{"formula": "TiN(111) with a mixed O/OH termination (O:OH = 2:1) filling all sites of the next N layer", "case": "surface O atom (bonded to 3 Ti, and to Mo of the adsorbate; 0.1 Å above the adsorbate-free surface's top heavy atom) beside reacted Mo(NMe2)4 (turned into C8H27MoN4 (with H3 from the slab, on O)), coverage 1.08 per nm²", "xc": "RPBE ΔSCF on r2SCAN+rVV10 geometries", "remark": "its lab check passed, but had no case like this; an idealized termination; other products may be lower", "core-level O 1s binding energy (from the Fermi level, calibrated to one measured line) [eV]": 530.58}
{"formula": "isolated neutral He–Cl atom pair", "case": "lowest electronic state found, relative to the separate atoms", "xc": "scalar-relativistic r2SCAN", "remark": "not checked against measurements", "interaction energy (0.6 Å apart) [eV]": 67.70, "interaction energy (0.7 Å apart) [eV]": 40.03, "interaction energy (0.8 Å apart) [eV]": 25.21, "interaction energy (0.9 Å apart) [eV]": 17.09, "interaction energy (1 Å apart) [eV]": 11.96, "interaction energy (1.1 Å apart) [eV]": 8.457}
{"formula": "α-MoTe₂", "case": "point defect In_Mo, with the pure elements as reservoirs", "xc": "r2SCAN+rVV10 with HSE06 band edges", "remark": "not checked against measurements", "formation energy with Fermi level in mid gap [eV]": 2.99, "most stable charge with Fermi level in mid gap [e]": -1}
{"formula": "CHOH adsorbed on Si-terminated Mo5Si3(110)", "xc": "RPBE//rev-vdW-DF2", "remark": "the same calculation in rev-vdW-DF2 missed its lab check", "formation energy (against CH4(g), H2O(g) and H2(g)) [eV]": 2.22}
{"formula": "Ge (Fd-3m) with As on 0.781% of the Ge sites (3.4×10²⁰ cm⁻³)", "case": "periodic array of neutral dopants, at the undoped r2SCAN lattice, no spin-orbit coupling, conduction band edge taken at L", "xc": "TASK on r2SCAN geometries", "remark": "not checked against measurements; the sampled k-points may miss some valleys", "Fermi level above the conduction band edge (undoped host with as many electrons in jellium) [eV]": 0.276}
{"formula": "anatase TiO₂:Sc,Mo (2 Sc and 1 Mo at Ti sites, 8-formula-unit cell)", "case": "lowest arrangement found, stress-free, space group Cm, the ideal anatase cell's axes a ≤ b", "xc": "PBEsol", "remark": "the same calculation in r2SCAN+rVV10 missed its lab check; the cell is polar, so this may be a frozen ferroelectric's response", "soft-mode frequency along a [cm-1]": 33, "soft-mode frequency along b [cm-1]": 53, "soft-mode frequency along c [cm-1]": 305, "soft-mode share of the ionic permittivity along a": 0.70, "soft-mode share of the ionic permittivity along b": 0.27, "soft-mode share of the ionic permittivity along c": 0.26}
{"formula": "the aqueous cleavage of the Si-Si bond of SiF-Si under the dimer of a nine-atom cage cut from Si(100) and capped with H (a cluster model of silicon) by HF", "case": "3 further explicit waters, etchant at 1 mol/L, associative path", "xc": "ωB97M-V/SMD//B3LYP-D4", "remark": "this method missed its lab check", "electronic energy of the reactant complex relative to the separated reactants [kJ/mol]": -21.3, "electronic energy of the first transition state relative to the separated reactants (Si-F forms and H transfer) [kJ/mol]": -2.7, "electronic energy of the intermediate relative to the separated reactants (adduct) [kJ/mol]": -9.7, "electronic energy of the second transition state relative to the separated reactants (Si-Si breaks and H transfer) [kJ/mol]": 32.6, "electronic energy of the product complex relative to the separated reactants [kJ/mol]": -121.1}
{"formula": "quartz (SiO₂)", "sg": "P3₂21", "case": "vanadium-on-silicon substitution, charge 0, spin 1/2, about C2 symmetry, nucleus: O with 2 Si at 1.61 Å, 3.99 Å from the atom with the most spin, mean of 2 alike", "xc": "DD-PBE0 on HSE06 geometries", "isotropic ¹⁷O hyperfine coupling a [MHz]": -0.23, "axial ¹⁷O hyperfine coupling b (A∥ = a + 2b) [MHz]": -0.17, "quadrupole coupling eQVzz/h of ¹⁷O [MHz]": -5.35, "net spin on the atom (in its Voronoi cell) [electrons]": 0.000}
{"formula": "the aqueous equilibrium [WO4]²⁻ + C2H4O2 + H2O ⇌ [WO2(C2H3O2)(OH)3]²⁻", "case": "ligand, in any protonation state: acetate", "xc": "ωB97M-V/C-PCM//B3LYP-D4 with no outer waters", "remark": "not checked against measurements, and ωB97M-V/SMD's mean absolute error on binding constants is 8.1 log units", "log10 of the equilibrium constant at 25 °C": 0.5}
{"formula": "glassy InGaZnO₄", "case": "O atom (neighbours Ga at 1.85 Å (which has 4 O), Zn at 1.94 Å (4 O), Zn at 1.98 Å (4 O); 2.39 Å from the defect) at interstitial H (charge 0; as H on metal; nearest metals Zn at 2.0 Å, Ga at 2.3 Å, Ga at 2.5 Å, Zn at 2.6 Å and Zn at 2.7 Å)", "xc": "r2SCAN", "remark": "a learned potential made the glass; the structure isn't a minimum in HSE06; this form is never the stable one in HSE06", "isotropic ¹⁷O hyperfine coupling [MHz]": -21.3, "principal ¹⁷O hyperfine value (smallest in size) [MHz]": -11.1, "principal ¹⁷O hyperfine value (middle in size) [MHz]": -11.6, "principal ¹⁷O hyperfine value (largest in size) [MHz]": -41.2}
{"formula": "pristine Co(0001)", "case": "reaction Ru(EtCp)2 → C14H17Ru* + H* (by C-H scission; Ru(EtCp)2 = bis(ethylcyclopentadienyl)ruthenium) at a full inhibitor layer of acetic acid (bound by AcOH → C2H3O2* + ½ H2; 6.8 per nm²), 1.47 nm² cell", "xc": "rev-vdW-DF2//r2SCAN+rVV10", "remark": "not checked against measurements; an unconfirmed saddle; the inhibitors move aside, over an unknown barrier", "transition-state energy (relative to the separated reactants) [eV]": 1.51, "activation barrier (from the adsorbed state) [eV]": 2.08, "shift of the transition-state energy by the inhibitor (inhibited less uninhibited surface, each at its best site) [eV]": 1.90}
{"formula": "SiC (polytype 3C, space group F-43m, dopant B, Si-site dopant occupancy 6.25%, concentration 3.0×10²¹ cm⁻³)", "case": "periodic array of neutral dopants, at the undoped r2SCAN lattice, no spin-orbit coupling", "xc": "LAK on r2SCAN geometries", "remark": "the same calculation in HSE06 missed its lab check", "optical effective mass of the holes [m_e]": 0.724, "unscreened plasma energy [eV]": 2.40}
{"formula": "amorphous MoO3 with 4.1 OH per nm² (a model of molybdenum's native oxide)", "case": "reaction O-[C6H11]* + HfCl4 → O-HfCl3* + [C6H11]Cl at a full inhibitor layer of 3-hexyne (bound by hexyne + H* → C6H11*; 2.7 per nm²), less one molecule per cell,, 1.46 nm² cell, gas at 10 Pa", "xc": "transition-state theory on optB88-vdW//r2SCAN+rVV10", "remark": "not checked against measurements; a structure isn't fully relaxed; from a constrained structure, not a true saddle; one patch of a glass that a learned potential made; with estimated vibrations", "log10 of the rate constant of the reaction from the adsorbed state in s⁻¹ (250 °C)": -5.4}
{"formula": "single Sn-for-Al substitution in the surface plane of NiAl(110) with mixed Al/Ni termination", "xc": "rev-vdW-DF2", "remark": "this method missed its lab check on pure metals", "substitution energy (Sn taken from solid α-Sn, Al returned to solid Al) [eV]": 0.03, "segregation energy (from the like site 4.2 Å deep, negative if this site is favored) [eV]": -1.57}
{"formula": "Si(nPr)(OMe)3 adsorbed on bare Cu2O(111)", "case": "coverage 0.81 per nm², intact", "xc": "ωB97M-V//r2SCAN+rVV10", "remark": "not checked against measurements", "adsorption energy (negative if bound) [eV]": -2.50}
{"formula": "Si(111), with one H on each top Si atom, then modified (H replaced by F: 7.8 per nm²)", "case": "recoil ejection of F from the surface, kick along the outward normal to the F atom, which has 1 F-Si bond to the surface and is outermost, 1.15 nm² cell at 0 K", "xc": "r2SCAN+rVV10 on r2SCAN geometries", "remark": "the same calculation in r2SCAN missed its lab check on differences between elements' cohesive energies", "frozen-atom removal energy (to take neutral F far away with every atom frozen) [eV]": 5.77}